| formula | space group | case | method | result |
|---|---|---|---|---|
| Sn2Si3 | Imm2 | - | DFT (PBEsol) | energy of formation 0.14 eV per atom |
| GeBi2Te4 | - | freestanding sheet, biaxial strain ε∥ = +1% | PW91 | calculated smallest direct gap 1.088 eV |